Calculated properties

r2SCAN+U+rVV10 predicts that Cr1 F5 V1 (No. 15) has an enthalpy of formation of -2.98 eV atom⁻¹.

r2SCAN+U predicts that K2AgCrF6 (Fm-3m) has an enthalpy of formation of -2.73 eV atom⁻¹.

r2SCAN meta-GGA predicts that NaNb₃O₈ (sodium triniobate) (No. 221) has an enthalpy of formation of -2.52 eV atom⁻¹.

r2SCAN+rVV10 gives Na1 Rb1 Se1 (No. 194) an enthalpy of formation of -1.25 eV atom⁻¹.

r2SCAN meta-GGA predicts that Re1 Si1 Ta1 (No. 189) has an enthalpy of formation of -0.53 eV atom⁻¹.

r2SCAN meta-GGA predicts that PmRh4Bi (F-43m) has an enthalpy of formation of -0.37 eV atom⁻¹.

r2SCAN+U predicts that BaFe₂O₄ (barium monoferrite) (No. 5) has an enthalpy of formation of -2.15 eV atom⁻¹.

r2SCAN+U predicts that Ca1 Cl1 Fe1 O2 (No. 12) has an enthalpy of formation of -2.37 eV atom⁻¹.

DFT (PBE) predicts that barium monoferrite (BaFe₂S₄) has an enthalpy of formation of -0.97 eV atom⁻¹.

DFT (PBE) predicts that Cr2 O6 Ti1 (No. 70) has an enthalpy of formation of -2.21 eV atom⁻¹.

r2SCAN+U predicts that Cr1 F6 Nb1 (No. 2) has an enthalpy of formation of -3.06 eV atom⁻¹.

r2SCAN meta-GGA gives Fe1 Mn1 Rb2 S4 (No. 5) an enthalpy of formation of -1.11 eV atom⁻¹.